Ca4AuZn (P4/mmm), (101) surface plane, 10.5 Å film
functional: HSE06 hybrid DFT
theoretical VBM–CBM gap: 0.00 eV

TlAt (thallium astatide) (Fm-3m)
functional: HISS
theoretical VBM–CBM gap: 2.37 eV

CaPbHgO2Cl2 (Cm)
functional: PBEsol+D3(BJ)
theoretical VBM–CBM gap: 2.67 eV

CaBiBS4 (C2/m), two-dimensional (2D) nanosheet, 1 layer
functional: r²SCAN+D3(BJ)
theoretical VBM–CBM gap: 2.62 eV

Sc2Zn2Sn, slab model of the (100) surface, about 10 Å thick (on the ordered crystal's own axes), with Lu for the outermost Sc
functional: v2-sregTM
theoretical VBM–CBM gap: 0.00 eV

BaSrPdAl (R3m), (11-20) surface plane, 8.8 Å film
functional: HSE06 hybrid DFT
theoretical VBM–CBM gap: 0.00 eV

ordered Zr0.5Ti0.5As (P6_3mc), (11-20) surface plane, 9.2 Å film
functional: HSE06 hybrid DFT
theoretical VBM–CBM gap: 0.00 eV

SrZnSi (P-6m2)
functional: HSE06 hybrid DFT
theoretical VBM–CBM gap: 0.00 eV